FeB-type ZrSi by r2SCAN -> N(EF) 0.22 per eV per atom
BaSrAl₄ (space group Imm2) by r2SCAN -> N(EF) 0.13 per eV per atom
DyRh₂B₂C (space group I4/mmm) by r2SCAN -> N(EF) 0.33 per eV per atom
Hf4SiN2 (space group Cmcm) by r2SCAN -> N(EF) 0.38 per eV per atom